GaPtScSi (space group Cmc21) | r2SCAN | unscreened Drude plasma frequency ħω_p 3.76 eV | lowest principal unscreened plasma frequency 3.67 eV | lowest plasmon excitation energy 17.16 eV | solar absorptance αs (opaque) 47 % | visible light transmittance of a 10 nm film 21 % | spectral width of the indefinite-permittivity range 0.00 eV
Al2La8Si (space group C2/m) | r2SCAN | unscreened Drude plasma frequency ħω_p 2.22 eV | lowest principal unscreened plasma frequency 1.84 eV | lowest plasmon excitation energy 11.61 eV | −ε′/ε″ (633 nm) 0.28 | solar absorptance αs (opaque) 36 % | visible light transmittance of a 10 nm film 20 %
Ga3ZnCa4 (space group Pmm2) | r2SCAN | unscreened Drude plasma frequency ħω_p 3.67 eV | lowest principal unscreened plasma frequency 1.66 eV | lowest plasmon excitation energy 11.83 eV | −ε′/ε″ (633 nm) 0.56 | solar absorptance αs (opaque) 39 % | visible light transmittance of a 10 nm film 38 %
Zn2CoLa6 (space group P-62m) | r2SCAN | unscreened Drude plasma frequency ħω_p 2.57 eV | lowest principal unscreened plasma frequency 2.13 eV | lowest plasmon excitation energy 10.94 eV | −ε′/ε″ (633 nm) 0.59 | solar absorptance αs (opaque) 30 % | visible light transmittance of a 10 nm film 22 %
Hf4C3S (space group R-3m) | r2SCAN | unscreened Drude plasma frequency ħω_p 3.41 eV | lowest principal unscreened plasma frequency 1.87 eV | lowest plasmon excitation energy 21.36 eV | −ε′/ε″ (633 nm) 0.08 | solar absorptance αs (opaque) 51 % | visible light transmittance of a 10 nm film 51 %
Zr2Pt9Ge (space group P4/mmm) | r2SCAN | unscreened Drude plasma frequency ħω_p 1.72 eV | lowest principal unscreened plasma frequency 1.43 eV | lowest plasmon excitation energy 13.11 eV | solar absorptance αs (opaque) 42 % | visible light transmittance of a 10 nm film 13 % | spectral width of the indefinite-permittivity range 0.00 eV
Mo4NbTi (space group Cmmm) | r2SCAN | unscreened Drude plasma frequency ħω_p 6.44 eV | lowest principal unscreened plasma frequency 5.32 eV | lowest plasmon excitation energy 11.07 eV | −ε′/ε″ (633 nm) 0.00 | solar absorptance αs (opaque) 35 % | visible light transmittance of a 10 nm film 15 %
Al2CuY2 (space group C2/m) | r2SCAN | unscreened Drude plasma frequency ħω_p 2.75 eV | lowest principal unscreened plasma frequency 2.21 eV | lowest plasmon excitation energy 13.29 eV | −ε′/ε″ (633 nm) 0.35 | solar absorptance αs (opaque) 43 % | visible light transmittance of a 10 nm film 37 %
FeCo2Ir (space group P4/mmm) | r2SCAN | unscreened Drude plasma frequency ħω_p 6.26 eV | lowest principal unscreened plasma frequency 5.94 eV | −ε′/ε″ (633 nm) 0.18 | solar absorptance αs (opaque) 36 % | visible light transmittance of a 10 nm film 23 % | spectral width of the indefinite-permittivity range 0.00 eV
Pb2PtRb (space group Cmcm) | r2SCAN | unscreened Drude plasma frequency ħω_p 3.44 eV | lowest principal unscreened plasma frequency 2.47 eV | lowest plasmon excitation energy 9.79 eV | solar absorptance αs (opaque) 53 % | visible light transmittance of a 10 nm film 33 % | spectral width of the indefinite-permittivity range 0.00 eV
TmFe4B (space group P6/mmm) | r2SCAN | unscreened Drude plasma frequency ħω_p 3.43 eV | lowest principal unscreened plasma frequency 2.77 eV | lowest plasmon excitation energy 9.30 eV | −ε′/ε″ (633 nm) 0.14 | solar absorptance αs (opaque) 40 % | visible light transmittance of a 10 nm film 22 %
WTeSe (space group C2/m) | r2SCAN+rVV10 | unscreened Drude plasma frequency ħω_p 1.87 eV | lowest principal unscreened plasma frequency 1.03 eV | lowest plasmon excitation energy 20.54 eV | solar absorptance αs (opaque) 64 % | visible light transmittance of a 10 nm film 45 % | spectral width of the indefinite-permittivity range 0.00 eV
Zn5Ca2Ge (space group Cmcm) | r2SCAN | unscreened Drude plasma frequency ħω_p 3.76 eV | lowest principal unscreened plasma frequency 3.17 eV | lowest plasmon excitation energy 12.55 eV | −ε′/ε″ (633 nm) 0.19 | solar absorptance αs (opaque) 36 % | visible light transmittance of a 10 nm film 25 %
Zn5Cu5Ni2 (space group C2/m) | r2SCAN | unscreened Drude plasma frequency ħω_p 6.75 eV | lowest principal unscreened plasma frequency 6.40 eV | lowest plasmon excitation energy 12.17 eV | −ε′/ε″ (633 nm) 0.78 | solar absorptance αs (opaque) 26 % | visible light transmittance of a 10 nm film 28 %
Pt8Cr (space group I4/mmm) | r2SCAN | unscreened Drude plasma frequency ħω_p 6.47 eV | −ε′/ε″ (633 nm) 0.72 | solar absorptance αs (opaque) 24 % | visible light transmittance of a 10 nm film 17 % | spectral width of the indefinite-permittivity range 0.00 eV | average interband ε₂ between 800 and 2500 nm 55
CuLaC (space group C2/m) | r2SCAN | unscreened Drude plasma frequency ħω_p 3.57 eV | lowest principal unscreened plasma frequency 2.75 eV | lowest plasmon excitation energy 12.61 eV | −ε′/ε″ (633 nm) 0.30 | solar absorptance αs (opaque) 47 % | visible light transmittance of a 10 nm film 46 %
SnPd8Ge2 (space group C2/m) | r2SCAN | unscreened Drude plasma frequency ħω_p 4.95 eV | lowest principal unscreened plasma frequency 4.08 eV | −ε′/ε″ (633 nm) 0.34 | solar absorptance αs (opaque) 37 % | visible light transmittance of a 10 nm film 28 % | spectral width of the indefinite-permittivity range 0.00 eV
MoW3 (space group Fm-3m) | r2SCAN | unscreened Drude plasma frequency ħω_p 7.23 eV | lowest plasmon excitation energy 15.73 eV | solar absorptance αs (opaque) 37 % | visible light transmittance of a 10 nm film 17 % | average interband ε₂ between 800 and 2500 nm 24
Al5PtPdBa (space group Imm2) | r2SCAN | unscreened Drude plasma frequency ħω_p 4.74 eV | lowest principal unscreened plasma frequency 3.91 eV | lowest plasmon excitation energy 12.85 eV | −ε′/ε″ (633 nm) 0.26 | solar absorptance αs (opaque) 39 % | visible light transmittance of a 10 nm film 29 %
ZrGe3 (space group Cmcm) | r2SCAN | unscreened Drude plasma frequency ħω_p 4.14 eV | lowest principal unscreened plasma frequency 2.73 eV | lowest plasmon excitation energy 18.11 eV | solar absorptance αs (opaque) 38 % | visible light transmittance of a 10 nm film 14 % | spectral width of the indefinite-permittivity range 0.00 eV
Zr3Ga3Al (space group C2/m) | r2SCAN | unscreened Drude plasma frequency ħω_p 2.42 eV | lowest principal unscreened plasma frequency 2.16 eV | lowest plasmon excitation energy 15.95 eV | solar absorptance αs (opaque) 47 % | visible light transmittance of a 10 nm film 26 % | spectral width of the indefinite-permittivity range 0.00 eV
V2GeC (space group P63/mmc) | r2SCAN | unscreened Drude plasma frequency ħω_p 4.16 eV | lowest principal unscreened plasma frequency 4.06 eV | −ε′/ε″ (633 nm) 0.01 | solar absorptance αs (opaque) 44 % | visible light transmittance of a 10 nm film 29 % | average interband ε₂ between 800 and 2500 nm 41
Zn5RuY6 (space group Cmmm) | r2SCAN | unscreened Drude plasma frequency ħω_p 3.16 eV | lowest principal unscreened plasma frequency 2.80 eV | lowest plasmon excitation energy 12.75 eV | solar absorptance αs (opaque) 45 % | visible light transmittance of a 10 nm film 27 % | spectral width of the indefinite-permittivity range 0.00 eV
NbMgBa2O6 (space group Fm-3m) | r2SCAN | unscreened Drude plasma frequency ħω_p 1.81 eV | lowest plasmon excitation energy 1.19 eV | width Δ(ħω) of the transparency band above the plasmon 3.25 eV | solar absorptance αs (opaque) 82 % | visible light transmittance of a 10 nm film 97 % | average interband ε₂ between 800 and 2500 nm 2.0
CuPt2Mg (space group I4/mmm) | r2SCAN | unscreened Drude plasma frequency ħω_p 6.71 eV | lowest principal unscreened plasma frequency 6.26 eV | lowest plasmon excitation energy 17.54 eV | −ε′/ε″ (633 nm) 0.54 | solar absorptance αs (opaque) 33 % | visible light transmittance of a 10 nm film 30 %
Hf3PN6 (space group Cmc21) | r2SCAN | unscreened Drude plasma frequency ħω_p 2.58 eV | lowest principal unscreened plasma frequency 0.43 eV | lowest plasmon excitation energy 14.35 eV | solar absorptance αs (opaque) 71 % | visible light transmittance of a 10 nm film 81 % | spectral width of the indefinite-permittivity range 1.27 eV
Mg3RhSn2 (space group Immm) | r2SCAN | unscreened Drude plasma frequency ħω_p 5.33 eV | lowest principal unscreened plasma frequency 3.35 eV | lowest plasmon excitation energy 13.52 eV | −ε′/ε″ (633 nm) 0.16 | solar absorptance αs (opaque) 40 % | visible light transmittance of a 10 nm film 33 %
HfCuSi (space group I4/mmm) | r2SCAN | unscreened Drude plasma frequency ħω_p 4.46 eV | lowest principal unscreened plasma frequency 4.21 eV | lowest plasmon excitation energy 18.19 eV | solar absorptance αs (opaque) 49 % | visible light transmittance of a 10 nm film 25 % | spectral width of the indefinite-permittivity range 0.00 eV
NiHf4Si (space group I422) | r2SCAN | unscreened Drude plasma frequency ħω_p 3.02 eV | lowest principal unscreened plasma frequency 2.66 eV | lowest plasmon excitation energy 17.30 eV | −ε′/ε″ (633 nm) 0.40 | solar absorptance αs (opaque) 40 % | visible light transmittance of a 10 nm film 33 %
Mo6W (space group I4/mmm) | r2SCAN | unscreened Drude plasma frequency ħω_p 8.01 eV | lowest principal unscreened plasma frequency 7.95 eV | lowest plasmon excitation energy 11.00 eV | solar absorptance αs (opaque) 34 % | visible light transmittance of a 10 nm film 14 % | spectral width of the indefinite-permittivity range 0.00 eV
Al3PdCa3Si2 (space group P-62m) | r2SCAN | unscreened Drude plasma frequency ħω_p 3.36 eV | lowest principal unscreened plasma frequency 2.83 eV | lowest plasmon excitation energy 13.85 eV | solar absorptance αs (opaque) 48 % | visible light transmittance of a 10 nm film 21 % | spectral width of the indefinite-permittivity range 0.00 eV
BaNiSn2 (space group Cmmm) | r2SCAN | unscreened Drude plasma frequency ħω_p 4.03 eV | lowest principal unscreened plasma frequency 1.85 eV | lowest plasmon excitation energy 11.58 eV | −ε′/ε″ (633 nm) 0.07 | solar absorptance αs (opaque) 48 % | visible light transmittance of a 10 nm film 37 %